With HSE06+D3, we obtain for Mo3S16Se8W5 (C2) a computed lowest direct bandgap of 1.81 eV, a computed band gap in the presence of spin-orbit coupling of 1.74 eV, a crystallographic density Dx of 5.64 g/cm^3 and an E_hull (compound itself excluded from the hull) of 61 meV/atom.
Calculations on O3RhSm (P2_1/m) with DFT-HSE06 (remark: 4f levels left out) yield a computed lowest direct bandgap of 2.58 eV and a computed band gap in the presence of spin-orbit coupling of 2.56 eV.
With DFT-HSE06, we obtain for LiCaAs (P-62m) a computed lowest direct bandgap of 1.97 eV and a computed band gap in the presence of spin-orbit coupling of 1.91 eV.
With DFT-HSE06, we obtain for AlInMgS4 (Pnma) a computed lowest direct bandgap of 3.15 eV and a computed band gap in the presence of spin-orbit coupling of 3.15 eV.
With DFT-HSE06, we obtain for niobium tetrachloride (I4/mmm) a computed lowest direct bandgap of 1.41 eV.
Calculations on AsKS2 (R-3) with DFT-HSE06 yield a computed lowest direct bandgap of 2.67 eV.
With DFT-HSE06, we obtain for BrPZn2 (Pna2_1) a computed lowest direct bandgap of 2.80 eV, a computed band gap in the presence of spin-orbit coupling of 2.77 eV, a crystallographic density Dx of 4.15 g/cm^3 and an E_hull (compound itself excluded from the hull) of 4 meV/atom.
With DFT-r2SCAN, we obtain for N2Na2Ti (Ibam) a computed lowest direct bandgap of 2.31 eV.
Calculations on CsFeGe2O6 (I4_1/a) with r2SCAN+U yield a computed lowest direct bandgap of 3.63 eV and a computed band gap in the presence of spin-orbit coupling of 3.63 eV.
With r2SCAN+U+rVV10, we obtain for CuO4Tc (Cmcm) a computed lowest direct bandgap of 0.87 eV.
With DFT-HSE06, we obtain for Au2S2Sr (I4_1/amd) a computed lowest direct bandgap of 2.42 eV and a computed band gap in the presence of spin-orbit coupling of 2.15 eV.
With DFT-HSE06, we obtain for CuHfNb7O21Ru (P1) a computed lowest direct bandgap of 2.12 eV.